First-principles data

crystal  system  method  remark  overall reaction energy per atom removed [eV]
β-ZrF4(100) with one added ZrF4 unit  reaction Zr* + 4 F* + 3 iPrOH(g) → ZrF(OiPr)3(g) + 3 HF(g) at the added Zr atom (originally bonded to 6 F), 1.54 nm² cell  RPBE//r2SCAN+rVV10  r2SCAN+rVV10 missed its lab check on which materials etch  1.36
F-terminated m-ZrO$_2$($\bar{1}$11) (18.0 F nm⁻²)  reaction Zr* + 4 F* + 3 HI(g) → Zr vacancy + ZrFI3(g) + 3 HF(g) at a top Zr atom (originally bonded to 6 F; already out on the surface, 6.4 Å from its lattice site), reconstructed surface, 1.33 nm² cell  RPBE//r2SCAN+rVV10  r2SCAN+rVV10 missed its lab check on which materials etch; the surface has many rebuilt forms, and lower ones may exist; the surface is metastable, as it has a lower form  1.97